DFT results

Calculations on rhombohedral CsClF6 (R-3, No. 148) with RS-DDH yield a computed maximum gap around the Fermi energy of 6.965 eV and a computed energy of the lowest unoccupied state relative to the highest occupied state of 6.965 eV.

With LDA, we obtain for PdAu4Al (Amm2) a mean density of states in a window of roughly ±0.4 eV centred on E_F of 0.333 states/eV per atom.

Calculations on a Va_Se[0] center (next to 2 Ir and 1 Ni) in monoclinic IrNiSe4 (C2/m, No. 12) (36-atom cell) with r²SCAN+rVV10 yield a mean density of states in a window of roughly ±0.4 eV centred on E_F of 0.407 states/eV per atom.

With PBEsol, we obtain for the (111) L12 VCo3 surface (4.0 Å film) (remark: doubtful) a mean nearest-neighbor separation of 2.331 angstrom, a slab thickness d between the centres of the outermost atoms of 1.939 angstrom and a shortest nearest-neighbor distance of 2.331 angstrom.

Calculations on monoclinic TiMo3 (P21/m, No. 11) with r²SCAN-L (remark: doubtful: it includes the strain energy of another functional's geometry) yield a formation energy of -0.14 eV per atom.

With HSE06, we obtain for a Va_Rh[0] center (site 1 of 2) in tetragonal Rh4PtAl5 (P4/mmm, No. 123) (40-atom cell, from the pure elements) (remark: doubtful: it includes the strain energy of another functional's geometry) an energy of formation of 2.73 eV.

Calculations on the (110) tetragonal germanium ditelluride surface (I-42d, No. 122) (8.2 Å film) with HSEsol+SOC yield a computed minimum direct band gap of 0.467 eV.

Calculations on the (110) orthorhombic SnGe2Se2Te surface (Cmc21, No. 36) (11.4 Å film) with r2SCAN yield an ionisation energy of 4.62 eV.

With SCAN, we obtain for an O_i[0] center in trigonal RaAlO6I (P312, No. 149) (27-atom cell, from the pure elements) (remark: doubtful: it includes the strain energy of another functional's geometry) an energy of formation of 2.72 eV.

With HSE06, we obtain for a W_Ta center in trigonal tantalum digermanide (P3212, No. 153) (1 in 9) a substitutional energy of 1.27 eV.

With r²SCAN+SOC, we obtain for a neutral Ga vacancy in Hf2GaC (R-3m) (28-atom cell) a mean density of states in a window of roughly ±0.4 eV centred on E_F of 0.337 states/eV per atom.

With r2SCAN, we obtain for alpha-PbCl2-type manganous fluoride (remark: not the ground state) a computed energy gap of 2.88 eV. Measurements on MnF2 (phase not stated) find a band gap of 9.9 eV (polymorph uncertain).

Calculations on monoclinic CrAlSe3 (P21/m, No. 11) with rVV10 yield a cell volume per atom of 24.1 Å³/atom.

With r2SCAN, we obtain for a Li_Mo center in alpha-molybdenum diboride (1 in 18) a substitutional energy of -1.32 eV.

With HSE06, we obtain for the (010) surface of Pd2AsTe (P21/c) (6.4 Å film) (remark: doubtful: it includes the strain energy of another functional's geometry) a surface energy σ of 0.62 J m-2.

With r²SCAN+D3(BJ)+SOC, we obtain for InGa5Te3Se3 (Cm) a computed energy gap of 1.35 eV.